C26H24N2O10S2Zn [P-1] / r2SCAN+rVV10 shifted to the HSE06 gap / onset of direct absorption at 1 per μm: 3.63 eV / calculated onset above band gap: 0.08 eV / onset of direct absorption at 10 per μm: 3.86 eV / direct absorption at 589 nm: 0.00 per μm / efficiency of an ideal solar cell 0.5 μm thick by direct absorption: 0.8 %
Ni8SbP2 [C2/m] / DFT (r2SCAN) / reflectance (450 nm): 44 % / reflectance (550 nm): 50 % / reflectance (633 nm): 53 % / reflectance (650 nm): 53 %
Ta2Co2AlSb [I-42d] / DFT (r2SCAN) / electron mass (in the ab plane): 1.4 m_e / electron mass (along c): 1.4 m_e
Co5GaB2 [Immm] / DFT (r2SCAN) / nearest neighbours (Co–B): 2.03 Å / nearest neighbours (Co–Ga): 2.48 Å
Fr2AgGaF6 [Fm-3m] / DFT (r2SCAN) / electrons per atom (filled shells, Ag 4d): 10 / band centre from the valence band top (filled shells, Ag 4d): -0.69 eV / electrons per atom (filled shells, Ga 4s): 0.4 / band centre from the valence band top (filled shells, Ga 4s): -6.11 eV / electrons per atom (filled shells, Ga 4p): 0.6 / band centre from the valence band top (filled shells, Ga 4p): -4.48 eV
YFeCo3B [P6/mmm] / DFT (r2SCAN) (remark: metallic, and in good metals electrons carry most of the heat) / electronic thermal conductivity by Wiedemann Franz at 300 K (PBEsol): 5.2 W/(m K) / bulk over shear modulus: 3.54 / longitudinal sound speed: 5.52 km/s / transverse sound speed: 2.50 km/s / mean sound speed: 2.82 km/s / Debye temperature: 361 K / minimum lattice thermal conductivity: 1.1 W/(m K)
Cu2C3N3H5I2 [P-1] / r2SCAN+rVV10 / hole mass (at 2° from a): 1.5 m_e / hole mass (at 18° from b): 8.5 m_e
Ba2Rh3O9 [I23] / DFT (r2SCAN) / plasma frequency: 1.06 eV / rms Fermi velocity: 1.25 ×10⁵ m/s / resistivity times mean free path: 61.4 ×10⁻¹⁶ Ω m² / spin polarisation of current: -100 %
MnFe2Co3 [P4/mmm] / DFT (r2SCAN) / bulk modulus: 207 GPa
dysprosium diselenide (DySe2) [P4/nmm] / DFT (r2SCAN) / interband ε2 (0.5 eV): 2.2 / interband ε2 (0.75 eV): 0.73 / interband ε2 (1 eV): 0.50 / interband ε2 (1.25 eV): 0.69 / interband ε2 (1.5 eV): 0.89 / interband ε2 (2 eV): 1.6
Au3Zn4 [Immm] / DFT (r2SCAN) / bulk modulus: 123 GPa
Y2TeO6 [P2_12_12_1] / DFT (r2SCAN) / electron mass (along a): 0.61 m_e / electron mass (along b): 0.64 m_e / electron mass (along c): 0.68 m_e
α-NbPd3 / DFT (r2SCAN) / electrons per atom (filled shells, Nb 4d): 4.0 / band centre from the Fermi level (filled shells, Nb 4d): -3.07 eV / electrons per atom (filled shells, Pd 4d): 9.2 / band centre from the Fermi level (filled shells, Pd 4d): -3.52 eV
Sc5Ga5Al2 [C2/m] / DFT (r2SCAN) / electrons per atom (filled shells, Sc 3d): 1.9 / band centre from the Fermi level (filled shells, Sc 3d): -1.55 eV / electrons per atom (filled shells, Ga 4s): 1.1 / band centre from the Fermi level (filled shells, Ga 4s): -6.53 eV / electrons per atom (filled shells, Ga 4p): 2.5 / band centre from the Fermi level (filled shells, Ga 4p): -2.63 eV
La4Ni3Sn [Pmm2] / DFT (r2SCAN) / resistivity times mean free path along worst axis: 43.3 ×10⁻¹⁶ Ω m²
Co3Zn2 [R-3m] / DFT (r2SCAN) / nearest neighbours (Co–Co): 2.43 Å / nearest neighbours (Zn–Zn): 2.55 Å